Compound & Symmetry & Case & Functional & Remark & Result \\
\hline
Ir & Fm-3m & freestanding nanowire (growth direction [110], diameter 1.24 nm), 23 atoms per repeat & RPBE on rescaled r2SCAN geometries & functionals differ widely on its moments; its moments gain little, and may vanish with more k-points & Fermi-level DOS per atom 1.49 states/(eV atom) \\
N adlayer on PtSi(011) with Si termination, indexed with b < a < c & - & 1.58 nm² cell & optB88-vdW//rev-vdW-DF2 & not checked against measurements; the surface itself rearranges; at best metastable in rev-vdW-DF2; lies above a mixture of thinner and denser layers in rev-vdW-DF2; may be far too high, as forms that rebuild the surface were set aside & average formation energy per adsorbate at a coverage of 2.5 nm⁻², relative to gas-phase N$_{2}$ 0.48 eV; average formation energy per adsorbate at a coverage of 5.1 nm⁻², relative to gas-phase N$_{2}$ 0.59 eV; average formation energy per adsorbate at a coverage of 6.3 nm⁻², relative to gas-phase N$_{2}$ 0.54 eV; average formation energy per adsorbate at a coverage of 7.6 nm⁻², relative to gas-phase N$_{2}$ 0.55 eV \\
breakup of free GeO(OH)$_{2}$⁺ into the OH⁺ fragment ion and its neutral partner GeO(OH) & - & - & ωB97M-V//ωB97X-D3(BJ) & not checked against measurements & dissociation energy D_0 6.63 eV \\
clean Si(001)-2×1 & - & reaction AsH3(g) → AsH2* + H* (dissociative adsorption; AsH2 goes to the Ga atom and H to the Si atom) at the two atoms of one dimer (bare Si and bare Ga), 2.36 nm² cell & r2SCAN+rVV10 & not checked against measurements & overall reaction energy, from the separated reactants to the product -1.74 eV \\